DFT results

[rev-vdW-DF2] Ir_2 on unpassivated Si(100) p(2×2) (buckled-dimer reconstruction), putative global minimum, including any reaction with the surface (remark: the same calculation in r2SCAN+rVV10 missed its lab check; may include a change of the surface itself; an atom lies within the surface; it reacts with the surface, and a lower structure may well be missing): energy per atom relative to the bulk metal = 0.59 eV, binding energy per atom against free atoms (positive if bound) = 7.12 eV